| crystal | symmetry | case | method | remark | result |
|---|---|---|---|---|---|
| CH2CHCHCH/Rh(100) | - | - | rev-vdW-DF2 | - | shortest bond from adsorbate C to surface Rh 2.01 Å; C-H bond length within the adsorbate 1.10 Å; longest C-C bond length within the adsorbate 1.46 Å |
| elementary step *SiClN(C(CH3)(NCH(CH3)2))(CH(CH3)2) → *SiN(C(CH3)(NCH(CH3)2))(CH(CH3)2) + *Cl on the Co/Si termination of CoSi2(110) | - | - | harmonic transition-state theory on rev-vdW-DF2 | this method missed its lab check on barriers; an earlier saddle may be higher; no saddle was found on the path | log10 of the forward rate constant in s⁻¹ (200 °C) 8.5; log10 of the forward rate constant in s⁻¹ (300 °C) 9.5; log10 of the forward rate constant in s⁻¹ (400 °C) 10.2; log10 of the backward rate constant in s⁻¹ (300 °C, per site at unit coverages) 4.2 |
| monoclinic ZrO2 | - | Ag at the Zr position (Ag_Zr), charge -2, spin 1/2, about C1 symmetry, nucleus: O with 2 Zr at 1.97 to 2.09 Å and 1 Ag at 2.08 Å, 2.08 Å from the atom with the most spin | DFT-HSE06 | - | isotropic ¹⁷O hyperfine coupling a -55.2 MHz; axial ¹⁷O hyperfine coupling b (A∥ = a + 2b) -17.6 MHz; quadrupole coupling eQVzz/h of ¹⁷O -3.10 MHz; field-gradient asymmetry η 0.32; net spin on the atom (in its Voronoi cell) 0.105 electrons; net s spin on the atom (in its PAW sphere) 0.007 electrons |
| CdS | P6_3mc, no. 186 | wurtzite, uniaxial tension along [2-1-10], all other stress components relaxed | DFT-r2SCAN | - | true tensile stress (at 20% tensile strain) 6.03 GPa; true tensile stress (at 20.6% tensile strain) 5.98 GPa; true tensile stress (at 21.2% tensile strain) 5.64 GPa |
| decomposition of chemisorbed or physisorbed COOH to surface-bound CO2 and H on Hf/N-terminated HfN(100) | - | - | harmonic transition-state theory on r²SCAN+rVV10//rev-vdW-DF2 | the same calculation in rev-vdW-DF2 missed its lab check on barriers | log10 of the forward rate constant in s⁻¹ (200 °C) 3.8; log10 of the forward rate constant in s⁻¹ (300 °C) 5.4; log10 of the forward rate constant in s⁻¹ (400 °C) 6.5; log10 of the backward rate constant in s⁻¹ (300 °C, per site at unit coverages) -3.7 |
| clean MgO(100) | - | B atom (bonded to 3 F, and to O of the surface) of intact adsorbed BF3, areal coverage of 0.71 per square nanometer | PBEsol ΔSCF on r²SCAN+rVV10 geometries | its lab check passed, but had no case like this | core-level B 1s binding energy (from the vacuum level of the adsorbate-free surface, calibrated to one measured line) 198.69 eV |
| wurtzite ZnO | P6_3mc, no. 186 | S–Li defect pair (S_O–Li_Zn), charge 0, spin 1/2, about Cs symmetry, nucleus: O with 1 Li at 1.88 Å and 3 Zn at 1.94 to 1.95 Å, 3.17 Å from the atom with the most spin | DFT-HSE06 | this charge is never the stable one | principal ¹⁷O hyperfine value (smallest in size) -1.59 MHz; principal ¹⁷O hyperfine value (middle in size) -1.61 MHz; principal ¹⁷O hyperfine value (largest in size) -33.7 MHz; core-polarization part of the isotropic ¹⁷O hyperfine coupling 9.17 MHz |
| pristine Al(111) | - | gain peak (mostly the antisymmetric C-H stretch of CH3 bonded to Si) in the infrared difference spectrum (after less before, reacting groups only, field normal to the surface, 20 cm-1 line width) of the step SiMe3(NMe2) → SiMe3* + NMe2*, simulation cell of 1.1 nm² | r²SCAN+rVV10 | such values missed their lab check in r2SCAN+rVV10; the product may have lower forms | harmonic wavenumber 3073 cm-1 |